Calculated properties

Formula  Space group  Theory  Remark  Result
K2BaCeS4  Imma, no. 74  r2SCAN+rVV10 shifted to the HSE06 gap  -  theoretical offset of the absorption onset above the band gap 0.20 eV; direct absorption onset at α = 10 μm⁻¹ 2.56 eV; coefficient of direct absorption for 589 nm light 0.066 per μm; theoretical maximum power conversion efficiency of a 0.5 μm thick solar cell from direct absorption 17.1 %
Ca3Mg2Zn9  Immm, no. 71  r2SCAN meta-GGA  -  Mg-site Vzz 0.74 ×10²¹ V/m²; ηQ(Mg) 0.74; absolute value of eQV_zz/h at the magnesium nucleus 3.57 MHz; position of the highest-frequency peak in the magnesium NQR spectrum 0.986 MHz
BaSr2Ga2Ge2  Immm, no. 71  r2SCAN meta-GGA  -  450 nm reflectance 44 %; 550 nm reflectance 43 %; 633 nm reflectance 40 %; 650 nm reflectance 41 %
V4Mn3Ni  Pmmm, no. 47  r2SCAN meta-GGA  -  σ_abs/V for a small spherical nanoparticle in water at λ = 400–700 nm 11 μm²/μm³; σ_abs/V for a small spherical nanoparticle in water at λ = 700–1350 nm 5.6 μm²/μm³
K2[B(OH)3](C2O4)  Pnma, no. 62  r2SCAN+rVV10 shifted to the HSE06 gap  -  n (E ∥ a, λ = 589 nm) 1.62; index of refraction for b-polarized light (589 nm) 1.43; refractive index nc at 589 nm 1.56
Rb2W3O9(TeO3)  P31c  r2SCAN meta-GGA  -  electron DOS mass mde 12 m_e; effective density of states in the conduction band at 300 K 1.1e+21 cm^-3; energy difference between the first and second conduction bands 0.00 eV; hole effective mass mh* 8.1 m_e; valence-band density-of-states effective mass 11 m_e; valence-band effective DOS at 300 K 8.6e+20 cm^-3
Zr2Co2Si  Cmmm, no. 65  r2SCAN meta-GGA  -  max. atomic-sphere spin moment ms 1.03 μB
K3Li3MgBr8  R-3m, no. 166  r2SCAN+rVV10  -  ΔEf -1.80 eV per atom
CuHgGeF6  C2, no. 5  r2SCAN meta-GGA  -  magnetic moment 0.07 Bohr magnetons per atom
ScMgNiGa  F-43m, no. 216  r2SCAN meta-GGA  -  unscreened Drude plasma frequency ħω_p 5.32 eV; energy of the lowest plasmon mode 13.66 eV; Q_LSP (−ε′/ε″) at 633 nm 0.15; solar energy absorption of an opaque layer 41 %; visible light transmittance of a 10 nm film 42 %; interband ε2 averaged over 800–2500 nm 33
RbCdAsO4  R-3  HSE06 hybrid DFT  -  theoretical min. direct gap 4.25 eV; theoretical SOC-corrected band gap 4.11 eV
Hf4AlC3  P63/mmc  r2SCAN meta-GGA  metallic, and in good metals electrons carry most of the heat  electronic thermal conductivity from the Wiedemann–Franz law at 300 K 37 W m⁻¹ K⁻¹; K/μ 1.24; compressional wave velocity 5.77 km s⁻¹; transverse sound velocity 3.60 km s⁻¹; mean sound speed 3.97 km s⁻¹; Debye characteristic temperature 483 K; minimal lattice thermal conductivity (k_min) 1.2 W m⁻¹ K⁻¹